{"compound": "non-crystalline In–Ga–Zn oxide with [In]:[Ga]:[Zn] = 2:1:1", "system": "Zn atom (neighbours O at 1.90, 1.97 and 2.02 Å; H at 1.64 Å; nearest metal Zn at 2.72 Å; 1.64 Å from the defect) at an O vacancy with one H 2.3 Å away (charge -1; as H on metal; the missing O was bonded to 1 In, 1 Ga and 1 Zn; the metals nearest to the vacant site are Ga at 1.6 Å, In at 1.8 Å, Zn at 2.6 Å, Zn at 2.9 Å and Ga at 3.4 Å)", "method": "HSE06 on r²SCAN geometries", "remark": "such values missed their lab check; a learned potential made the glass; metals trap two of the electrons, and in HSE06 such forms are almost never as stable as charge +1; the sign means little, as η is near 1", "⁶⁷Zn C_Q [MHz]": -20.0, "electric-field-gradient (EFG) asymmetry η": 0.88}
{"compound": "amorphous oxide of In and Zn in the atomic ratio 5:1", "system": "Zn atom (bonded to 4 O; 2.29 Å from the defect) at an O vacancy (charge +2; the missing O was bonded to 2 In and 2 Zn; nearest metals Zn at 2.3 Å, In at 2.4 Å, In at 2.4 Å, Zn at 2.7 Å and In at 3.8 Å)", "method": "LAK on r²SCAN geometries", "remark": "such values missed their lab check; a learned potential made the glass", "⁶⁷Zn C_Q [MHz]": 39.5}
{"compound": "amorphous In-Ga-Zn oxide (In:Ga:Zn = 1:1:2)", "system": "Zn atom (bonded to 4 O; to 5 O without the defect; 3.35 Å from the defect) at an O vacancy with one H 2.1 Å away (charge -1; as H on metal; the missing O was bonded to 2 Ga and 1 Zn; the metals nearest to the vacant site are Ga at 1.4 Å, Ga at 1.4 Å, Zn at 2.1 Å, In at 3.1 Å and Zn at 3.1 Å)", "method": "DFT (r2SCAN)", "remark": "such values missed their lab check; a learned potential made the glass; metals trap two of the electrons, and in HSE06 such forms are almost never as stable as charge +1", "⁶⁷Zn C_Q [MHz]": -18.5, "electric-field-gradient (EFG) asymmetry η": 0.87}
{"compound": "amorphous oxide of Ga and Zn in the atomic ratio 2:1", "system": "Zn atom (bonded to 4 O; to 5 O without the defect; 3.93 Å from the defect) at an O vacancy holding one H (charge -1; as H on metal; the missing O was bonded to 3 Ga; nearest metals Ga at 1.2 Å, Ga at 1.8 Å, Ga at 2.8 Å, Ga at 2.9 Å and Zn at 3.5 Å)", "method": "DFT (r2SCAN)", "remark": "such values missed their lab check; a learned potential made the glass; metals trap two of the electrons", "⁶⁷Zn C_Q [MHz]": 28.1, "electric-field-gradient (EFG) asymmetry η": 0.57}
{"compound": "non-crystalline In–Ga–Zn oxide with [In]:[Ga]:[Zn] = 5:1:6", "system": "Zn atom (bonded to 3 O; to 4 O without the defect; 3.77 Å from the defect) at interstitial H (charge -1; as a hydroxyl; nearest metals Zn at 2.3 Å, In at 2.5 Å, Ga at 2.8 Å, In at 3.0 Å and Zn at 3.2 Å)", "method": "DFT (r2SCAN)", "remark": "such values missed their lab check; a learned potential made the glass; it may ionize in a larger cell; metals trap two of the electrons, and in HSE06 such forms are almost never as stable as charge +1; includes a lasting rearrangement of the glass", "⁶⁷Zn C_Q [MHz]": 15.3, "electric-field-gradient (EFG) asymmetry η": 0.41}
{"compound": "amorphous oxide of In and Zn in the atomic ratio 1:5", "system": "Zn atom (bonded to 4 O; 2.41 Å from the defect) at interstitial H (charge -1; as a hydroxyl; nearest metals Zn at 2.4 Å, Zn at 2.4 Å, Zn at 2.6 Å, Zn at 2.8 Å and In at 2.9 Å)", "method": "LAK on r²SCAN geometries", "remark": "such values missed their lab check; a learned potential made the glass; it may ionize in a larger cell; metals trap two of the electrons, and in HSE06 such forms are almost never as stable as charge +1", "⁶⁷Zn C_Q [MHz]": -19.2}
{"compound": "amorphous oxide of Ga and Zn in the atomic ratio 1:5", "system": "Zn atom (bonded to 3 O and 1 H; to 4 O without the defect; 1.90 Å from the defect) at an O vacancy holding one H (charge -1; as H on metal; the missing O was bonded to 2 Ga and 1 Zn; nearest metals Ga at 1.6 Å, Zn at 2.0 Å, Ga at 2.9 Å, Zn at 3.0 Å and Zn at 3.3 Å)", "method": "HSE06 on r²SCAN geometries", "remark": "such values missed their lab check; a learned potential made the glass; metals trap two of the electrons, and in HSE06 such forms are almost never as stable as charge +1", "⁶⁷Zn C_Q [MHz]": 28.4}
{"compound": "non-crystalline In–Ga–Zn oxide with [In]:[Ga]:[Zn] = 2:1:3", "system": "Zn atom (bonded to 4 O; 3.94 Å from the defect) at an O vacancy with one H 3.6 Å away (charge -1; as H on metal; the missing O was bonded to 1 In, 2 Ga and 1 Zn; the metals nearest to the vacant site are Ga at 1.3 Å, In at 1.7 Å, Zn at 2.7 Å, Ga at 3.1 Å and Zn at 3.3 Å)", "method": "HSE06 on r²SCAN geometries", "remark": "such values missed their lab check; a learned potential made the glass; metals trap two of the electrons, and in HSE06 such forms are almost never as stable as charge +1", "⁶⁷Zn C_Q [MHz]": 25.0}
{"compound": "amorphous oxide of Ga and Zn in the atomic ratio 1:2", "system": "Zn atom (bonded to 4 O; 3.46 Å from the defect) at an O vacancy (charge 0; the missing O was bonded to 1 Ga and 2 Zn; nearest metals Zn at 1.3 Å, Ga at 1.6 Å, Zn at 2.2 Å, Zn at 3.4 Å and Ga at 3.4 Å)", "method": "LAK on r²SCAN geometries", "remark": "such values missed their lab check; a learned potential made the glass", "⁶⁷Zn C_Q [MHz]": 23.4}
{"compound": "amorphous oxide of In and Zn in the atomic ratio 1:2", "system": "Zn atom (bonded to 4 O at 2.03 to 2.06 Å), quenched, defect-free, sample ID 7", "method": "DFT (r2SCAN)", "remark": "such values missed their lab check; a learned potential made the glass", "⁶⁷Zn C_Q [MHz]": 30.9, "electric-field-gradient (EFG) asymmetry η": 0.21}
{"compound": "non-crystalline In–Ga–Zn oxide with [In]:[Ga]:[Zn] = 1:3:6", "system": "Zn atom (bonded to 3 O and 1 H; to 4 O without the defect; 1.74 Å from the defect) at an O vacancy holding two H (charge 0; as two H on metals; the missing O was bonded to 4 Zn; nearest metals Zn at 1.8 Å, Zn at 2.1 Å, Zn at 2.4 Å, Zn at 2.8 Å and Ga at 3.4 Å)", "method": "DFT (r2SCAN)", "remark": "such values missed their lab check; a learned potential made the glass", "⁶⁷Zn C_Q [MHz]": 24.5, "electric-field-gradient (EFG) asymmetry η": 0.68}
{"compound": "amorphous In-Ga-Zn oxide (In:Ga:Zn = 4:1:1)", "system": "Zn atom (neighbours O at 1.98, 1.98, 2.03 and 2.05 Å; nearest metal Zn at 3.04 Å; 2.46 Å from the defect) at an O vacancy (charge +2; the missing O was bonded to 3 In and 2 Zn; nearest metals In at 2.3 Å, Zn at 2.5 Å, In at 2.5 Å, Zn at 2.5 Å and In at 2.6 Å)", "method": "LAK on r²SCAN geometries", "remark": "such values missed their lab check; a learned potential made the glass; includes a lasting rearrangement of the glass", "⁶⁷Zn C_Q [MHz]": 17.6, "electric-field-gradient (EFG) asymmetry η": 0.63}
{"compound": "non-crystalline In–Ga–Zn oxide with [In]:[Ga]:[Zn] = 1:3:2", "system": "Zn atom (bonded to 6 O; to 5 O without the defect; 3.84 Å from the defect) at an O vacancy (charge +2; the missing O was bonded to 2 Ga and 1 Zn; nearest metals Ga at 1.9 Å, Zn at 2.1 Å, Ga at 2.6 Å, Ga at 3.2 Å and Zn at 3.3 Å)", "method": "HSE06 on r²SCAN geometries", "remark": "such values missed their lab check; a learned potential made the glass", "⁶⁷Zn C_Q [MHz]": 23.1}
{"compound": "amorphous In-Zn oxide (In:Zn = 1:3)", "system": "Zn atom (bonded to 3 O and 1 H; to 4 O without the defect; 1.78 Å from the defect) at an O vacancy holding one H (charge +1; as H on metal; the missing O was bonded to 4 Zn; nearest metals Zn at 1.9 Å, Zn at 2.0 Å, Zn at 2.1 Å, Zn at 2.7 Å and Zn at 3.4 Å)", "method": "LAK on r²SCAN geometries", "remark": "such values missed their lab check; a learned potential made the glass", "⁶⁷Zn C_Q [MHz]": -15.6}
{"compound": "amorphous In-Ga-Zn oxide (In:Ga:Zn = 3:1:2)", "system": "Zn atom (bonded to 5 O; 3.29 Å from the defect) at interstitial H (charge -1; as a hydroxyl; nearest metals In at 2.5 Å, In at 2.6 Å, Zn at 2.6 Å, Zn at 2.7 Å and Zn at 2.7 Å)", "method": "HSE06 on r²SCAN geometries", "remark": "such values missed their lab check; a learned potential made the glass; metals trap two of the electrons, and in HSE06 such forms are almost never as stable as charge +1; includes a lasting rearrangement of the glass", "⁶⁷Zn C_Q [MHz]": 24.1}
{"compound": "non-crystalline In–Ga–Zn oxide with [In]:[Ga]:[Zn] = 1:1:4", "system": "Zn atom (with a share of the trapped electrons; neighbours O at 1.99, 1.99 and 2.10 Å; nearest metal In at 2.63 Å; 2.35 Å from the defect) at interstitial H (charge -1; as a hydroxyl; nearest metals Zn at 2.3 Å, Zn at 2.7 Å, Zn at 2.7 Å, Ga at 2.8 Å and In at 2.8 Å)", "method": "LAK on r²SCAN geometries", "remark": "such values missed their lab check; a learned potential made the glass; metals trap two of the electrons, and in HSE06 such forms are almost never as stable as charge +1; includes a lasting rearrangement of the glass", "⁶⁷Zn C_Q [MHz]": 19.1, "electric-field-gradient (EFG) asymmetry η": 0.42}